compound & symmetry & theory & remark & formation energy per atom [eV atom⁻¹] \\
\hline
TiRuSi & #107 & r2SCAN+D3(BJ)-ATM & - & -0.67 \\
Ga3Ge & #225 & HSE & - & 0.21 \\
Cu2STe & #115 & HSE & doubtful: it includes the strain energy of another functional's geometry & -0.11 \\
B4AlPSb4 & R3m & PET-MAD-S 1.6 (machine-learned potential) & - & 0.28 \\
Hg5S3Te2 & #119 & r²SCAN & - & -0.19 \\
CaHfNi2 & #123 & GGA-PBEsol & - & -0.29 \\
CaAlLaGa & F-43m & vdW-DF-C09 & - & -0.43 \\
WIr3 & #221 & RPA@PBEsol & doubtful: it includes the strain energy of another functional's geometry & -0.29 \\
Cd2Sn2AsSb3 & C2 & SCAN & doubtful: it includes the strain energy of another functional's geometry & -0.05 \\
NbRh7 & #225 & rev-vdW-DF2 & - & -0.23 \\
ScPdAuSn & #216 & DFT-LDA & doubtful: it includes the strain energy of another functional's geometry & -0.76 \\
RbNa2P & #59 & AM05 & - & -0.23 \\